Calculations on cubic AlBe (Pm3̄m) with DFT-LDA yield a density of 2.521 g/cc, a mean nearest-neighbour (NN) spacing of 2.488 Å, a lattice parameter a of 2.873 Å and a minimum nearest-neighbour distance for Al of 2.488 Å.
Experiment gives RuSrO3 (orthorhombic perovskite, Pnma) a density of 6518 kg/m³. With DFT (PBE), we obtain for cubic perovskite RuSrO₃ a density of 6.276 g/cc, a mean nearest-neighbour (NN) spacing of 2.150 Å, a lattice parameter a of 3.971 Å and a mean Ru-site bond distance (CN = 6) of 1.986 Å.